Computed values

When Ti4AuSnC2 (P-6m2) is calculated with DFT (PBEsol), the mean atomic volume is 14.0 Å3/atom. When Pd4AuAl (P-1) is calculated with DFT (r2SCAN), the electronic DOS in a window of about ±0.4 eV centered on the Fermi energy is 0.533 states/eV per atom and the largest normal-mode wavenumber at the simulation cell's Brillouin-zone center is 239.6 cm⁻¹. We ran revTPSS on TiMg (P4/nmm, No. 129) (remark: doubtful) and found that its average v_F is 3.045 10⁵ m/s. When Au10SnGe (P-1) is calculated with hybrid DFT (HSE06), the theoretical VBM–CBM gap is 0.00 eV. We ran DFT (PBEsol) on Ga3AlN2P2 (Amm2, No. 38) and found that its bulk modulus B is 120 GPa. We ran DFT (r2SCAN) on Ge5Si3 (Cm) and found that its mean atomic volume is 21.7 Å3/atom. We ran DFT (PBEsol) on GaAl2N3 (I-4m2) (at 1.5 GPa) and found that its mean atomic volume is 10.7 Å3/atom. When InGaY4Sb6 (Cm, No. 8) is calculated with DFT (r2SCAN) (remark: without LO-TO splitting), the top zone-centre optical mode is 191 cm⁻¹. We ran DFT (PBEsol) on LaLu3Se4F4 (Imm2, No. 44) and found that its E_f is -2.78 eV/atom. We ran MACE-MPA-0 (machine-learned potential) on In2Ga3As3Sb2 (R3m, No. 160) (at the lattice parameters of In2Ga3P3Sb2) (remark: without LO-TO splitting) and found that its top zone-centre optical mode is 256 cm⁻¹. We ran DFT (PBEsol) on Hf2Ge (I4/mcm, No. 140) ([110] axis strained by +1%, remaining dimensions unchanged) and found that its lowest zone-centre optic mode frequency (negative when imaginary) is 92.00 cm⁻¹. When ordered Sr0.5Ca0.5O (Pnma, No. 62) is calculated with r2SCAN+D3(BJ)-ATM, the E_f is -3.04 eV/atom. We ran MACE-MPA-0 (machine-learned potential) on HfPt7 (Fm-3m, No. 225) (remark: without LO-TO splitting) and found that its top zone-centre optical mode is 179 cm⁻¹. We ran DFT (PBEsol) on SrGaP (P4/nmm) and found that its mean atomic volume is 26.0 Å3/atom. When ordered In0.5Ga0.5Sb (P-4m2, No. 115) (under +1.8% shear between [110] and [001]) is calculated with DFT (r2SCAN) (remark: without LO-TO splitting), the top zone-centre optical mode is 211 cm⁻¹. When Sr2PdO4 (Cmmm, No. 65) is calculated with DFT (PBEsol), the average electron effective mass is 1.77 mₑ.